Simulation summary

## Ga2Os (space group Fddd, orthorhombic), (001) slab, 8.7-Å-thick slab
WC results
WF: 4.64 eV

## ordered Hg0.5Zn0.5S (space group Pna21, orthorhombic), Cl_S defect (site 1 of 2), 1 out of 16
MACE-MPA-0 (machine-learned potential) results
substitution energy: -0.50 eV

## SnRhZrLi (space group F-43m, cubic), (110) slab, 6.8-Å-thick slab
optB88-vdW results
remark: doubtful: it includes the strain energy of another functional's geometry
surface energy: 1.57 J/m²

## InCu2Ag2 (space group R-3m, rhombohedral)
HSE12s results
computed band gap: 0.00 eV

## AuAg2 (space group Immm), (100) surface, 8.5 Å film
DFT-PBEsol results
remark: doubtful
density of states within about 0.2 eV of the Fermi energy: 0.310 states/eV per atom

## FeV2 (space group P-3m1, trigonal), (10-10) slab, 14.0-Å-thick slab
DFT-HSE06 results
remark: doubtful: it includes the strain energy of another functional's geometry
surface energy: 3.51 J/m²

## triiron aluminide (Fe3Al) (space group I4/mmm, tetragonal), (100) slab, 8.0-Å-thick slab
DFT-PBEsol results
mean nearest-neighbour (NN) spacing: 2.393 angstrom
slab thickness between the outermost nuclei: 6.330 angstrom
minimum distance between any two atoms: 2.327 angstrom

## SnPbS2 (space group C2/m, monoclinic), (010) slab, 8.2-Å-thick slab
DFT-PBEsol results
conduction band minimum below the vacuum level: 3.47 eV